crystal & symmetry & functional & volume [Å³/atom] \\
\hline
CuYO₂ & P2₁/m, no. 11 & r²SCAN+U & 15.7 \\